Calculated properties

Formula; System; Functional; Remark; Result
amorphous Ga-Zn-O with Ga:Zn = 1:5; "Zn atom (neighbours O at 1.91, 2.01 and 2.13 Å; H at 1.63 Å; nearest metal Zn at 2.69 Å; 1.63 Å from the defect) at an O vacancy holding one H (charge -1; as H on metal; the missing O was bonded to 1 Ga and 2 Zn; nearest metals Ga at 1.5 Å, Zn at 1.5 Å, Zn at 1.9 Å, Zn at 3.1 Å and Zn at 3.2 Å)"; HSE06 on r2SCAN geometries; "such values missed their lab check; a learned potential made the glass; it may ionize in a larger cell; metals trap two of the electrons, and in HSE06 such forms are almost never as stable as charge +1"; "nuclear quadrupole coupling constant C_Q of ⁶⁷Zn 25.9 MHz; η_Q 0.55"
amorphous Ga-Zn-O with Ga:Zn = 1:1; "Zn atom (neighbours O at 1.92, 1.95, 2.02 and 2.11 Å; nearest metal Ga at 2.83 Å; 3.29 Å from the defect) at an O vacancy (charge +2; the missing O was bonded to 3 Ga; nearest metals Ga at 1.8 Å, Ga at 1.8 Å, Ga at 2.3 Å, Zn at 3.3 Å and Zn at 3.4 Å)"; HSE06 on r2SCAN geometries; "such values missed their lab check; a learned potential made the glass; includes a lasting rearrangement of the glass"; "nuclear quadrupole coupling constant C_Q of ⁶⁷Zn -21.6 MHz; η_Q 0.59"
amorphous Ga-Zn-O with Ga:Zn = 1:2; "Zn atom (bonded to 4 O; 2.66 Å from the defect) at interstitial H (charge -1; as a hydroxyl; nearest metals Zn at 2.3 Å, Zn at 2.4 Å, Zn at 2.4 Å, Zn at 2.7 Å and Ga at 2.9 Å)"; HSE06 on r2SCAN geometries; "such values missed their lab check; a learned potential made the glass; it may ionize in a larger cell; metals trap two of the electrons, and in HSE06 such forms are almost never as stable as charge +1; includes a lasting rearrangement of the glass"; nuclear quadrupole coupling constant C_Q of ⁶⁷Zn -7.2 MHz
amorphous In-Zn-O with In:Zn = 1:2; "Zn atom (neighbours O at 1.85, 1.89 and 1.98 Å; nearest metal Zn at 2.91 Å; 2.8 Å from the defect) at interstitial H (charge +1; as a hydroxyl; nearest metals Zn at 2.3 Å, In at 2.7 Å, Zn at 2.8 Å, In at 2.9 Å and Zn at 3.0 Å)"; LAK on r2SCAN geometries; "such values missed their lab check; a learned potential made the glass; includes a lasting rearrangement of the glass"; "nuclear quadrupole coupling constant C_Q of ⁶⁷Zn 52.6 MHz; η_Q 0.46"